| crystal | space group | method | remark | formation energy [eV per atom] |
|---|---|---|---|---|
| Cs2PdH4 | P42/mnm | WC | doubtful: it includes the strain energy of another functional's geometry | -0.32 |
| ordered CuCNSe0.75S0.25 | R3m | HSE06 | - | 0.18 |
| TiFeP | P-62m | PBEsol | - | -1.15 |
| RbSnSe2S | P-1 | PBEsol | - | -0.68 |
| Sc3BC3 | P4/mmm | HSE06 | doubtful: it includes the strain energy of another functional's geometry | -0.66 |
| Y2NbVO8 | I-4m2 | HSE06 | - | -3.24 |
| Co4InS8 | F-43m | PBEsol | - | -0.48 |
| ordered YSc0.5Ga0.5N2 | C2/m | r2SCAN+D3(BJ) | - | -1.53 |
| Co3PdNi6 | P2_1/m | HSE06 | doubtful: it includes the strain energy of another functional's geometry | -0.08 |
| Co2Pt2Ni3 | C2/m | r2SCAN | - | -0.10 |
| HfFeIrGa | F-43m | PET-OMat-S (machine-learned potential) | - | -0.57 |
| InB2P2As | P3m1 | HSE06 | doubtful: it includes the strain energy of another functional's geometry | 0.07 |
| NaBaNb2O6 | P4/mmm | MS-B86bl | doubtful: it includes the strain energy of another functional's geometry | -2.60 |
| In2Al6AsPSb6 | Cm | LDA | doubtful: it includes the strain energy of another functional's geometry | -0.18 |
| Cd2HgZnS4 | Pm | PBEsol | - | -0.56 |
| MgCd3Zn2Te5Se | Cm | PBEsol | - | -0.46 |
| Ga5AlN3As3 | P31m | HSE06 | doubtful: it includes the strain energy of another functional's geometry | -0.20 |
| TiNb2Ru3 | P-3m1 | PBEsol | - | -0.35 |
| CaMgS2 | Cmcm | HSE06 | - | -1.87 |
| ordered Ba0.5Sr0.5AlNbO5 | C2 | LDA | doubtful: it includes the strain energy of another functional's geometry | -3.33 |
| MnRe3Al2 | Amm2 | LDA | doubtful: it includes the strain energy of another functional's geometry | -0.22 |
| Ag2HgSiS4 | Pmn21 | PET-OMat-S (machine-learned potential) | - | -0.34 |
| Ca3AuIn3Ge2 | P-62m | HSE06 | doubtful: it includes the strain energy of another functional's geometry | -0.62 |
| FeCoPt6Cu8 | P-1 | PET-OMat-S (machine-learned potential) | - | -0.10 |